DFT results

compound, system, functional, TS O···H distance (bond cleavage) [angstrom], "magnitude of the imaginary vibrational wavenumber at the saddle point, slab kept rigid [1/cm]", net charge on the adsorbate at the saddle point (Bader partitioning) [e], zero-point energy contribution to the forward activation barrier [eV]
dissociation of adsorbed H2O into adsorbed OH and H on PF3-precovered Ru(0001) (2.9 PF3 per nm²), 1.02 nm² surface supercell, rev-vdW-DF2, 1.45, 1149, -0.32, -0.21
adsorbed CH3CH(CH3)OH → adsorbed CH3CH(CH3)O + adsorbed H on Ir(111) bearing 2.5 Me-amd ligands per nm², "1.61 nm² cell, Me-amd: N,N'-dimethylacetamidinate", rev-vdW-DF2, 1.39, 1046, -0.24, -0.19
the reaction H2O* → OH* + H* on Mo(321) precovered with 2.7 CH2CHCH2 per nm², 1.11 nm² cell, rev-vdW-DF2, 1.24, 1360, -0.37, -0.18